Crystal, Space group, System, Method, Remark, Result
"SiH4 adsorbed on Cl-terminated Si(111), with one Cl on each top Si atom", -, "coverage 0.87 × 10¹⁴ cm⁻², molecular state", RPBE-D3//r2SCAN+rVV10, not checked against measurements, adsorption energy (negative if bound) -0.14 eV
HfZrO4, Pc, "F on O's site next to interstitial H, polar orthorhombic phase, Hf and Zr in alternate (001) planes, charge -2, at a 3-fold site of O, C1 symmetry", RPBE at r2SCAN's lattice, -, "smallest bond length r(H–Zr) at the defect centre (96-site cell, one-point Brillouin-zone sampling) 1.912 Å; d(F–Hf) at the defect (96-atom host supercell, 1 k-point) 2.196 Å"